Computed values

Formula	Symmetry	lab value	Functional	Result
Al2 Hg2 Ni3	I4/mmm	-	r2SCAN	volumetric mass density 10.50 g/cm^3; cohesive energy 3.44 eV atom⁻¹; electronic density of states at the Fermi level N(EF) 0.402 per eV per atom
In1 O4 Sb1	I4_1md	In1 O4 Sb1 (monoclinic): density 6.89 g/cm³	r2SCAN+rVV10	volumetric mass density 6.83 g/cm^3; E_compound − E_competing phases 39 meV/atom; cohesive energy 4.56 eV atom⁻¹